diffusion of the W vacancy along the (103)[010] symmetric tilt grain boundary in C11b WSi2
functional: r2SCAN
remark: not checked against measurements
segregation energy from the same defect in bulk WSi2 (negative if bound): -0.92 eV